Crystal  Symmetry  Theory  E_mix (ref. InGaSb₂ and InGaP₂, both P4̄m2) [meV/atom]
Ga₂In₂Sb₃P  Fmm2  PBEsol  22.80